DFT results

Task: estimate the PBEsol result for Rb2Ni3S4 [Fmmm, #69] (-1.5% uniaxial strain parallel to [010]).
Answer: E_strained − E_unstrained 0.972 meV per atom and tension-positive uniaxial stress -0.933 GPa

Task: estimate the rSCAN result for zinc-blende ZnSe (-0.75% isotropic strain within the (110) plane).
Answer: E_strained − E_unstrained 0.969 meV per atom and average in-plane normal stress (+ tensile, − compressive) -0.821 GPa

Task: estimate the rev-vdW-DF2 result for TaWTe4 [P-6m2, #187] (-3% isotropic strain within the (0001) plane) (remark: doubtful).
Answer: E_strained − E_unstrained 23.10 meV per atom

Task: estimate the PET-MAD-S 1.6 (machine-learned potential) result for ordered In0.75Ga0.25P [P-43m, #215] (-2% uniaxial strain parallel to [111]).
Answer: E_strained − E_unstrained 3.635 meV per atom and tension-positive uniaxial stress -2.352 GPa

Task: estimate the PBE+D3(BJ) result for HfSSe [P3m1, #156] (applied [0001]–[1-100] shear of +3%).
Answer: E_strained − E_unstrained 0.775 meV per atom and shear stress 0.346 GPa

Q: What does PET-OMat-S+D3(BJ) (machine-learned potential) give for 1T-SnSe2 [P-3m1, #164] (-0.75% uniaxial strain parallel to [1-100])?
A: The E_strained − E_unstrained is 0.397 meV per atom and the tension-positive uniaxial stress is -0.678 GPa.

Q: What does SevenNet-0 (machine-learned potential) give for Hf2V [P-3m1, #164] (-1% isotropic strain within the (0001) plane) (remark: doubtful: it relaxed to a cell whose proportions differ from the given one's by over 8%)?
A: The E_strained − E_unstrained is 2.450 meV per atom and the average in-plane normal stress (+ tensile, − compressive) is -2.055 GPa.

Q: What does LDA give for ordered Sn0.25Si0.75 [Fmm2, #42] (uniaxial [001] strain of +3%, laterally clamped)?
A: The E_strained − E_unstrained is 7.982 meV per atom and the tension-positive uniaxial stress is 3.541 GPa.